Simulation summary

We ran DFT (PBEsol) on InBPAs [Pmm2] and found that its computed E_gap is 0.00 eV.

When ordered HgSe0.2Te0.8 [I-4] is calculated with PET-OMat-S+D3(BJ) (machine-learned potential), the Voigt–Reuss–Hill shear modulus is 13.30 GPa, the E_VRH is 35.87 GPa, the C11 is 53.60 GPa, the C12 is 29.72 GPa, the C13 is 34.87 GPa and the C33 is 49.96 GPa.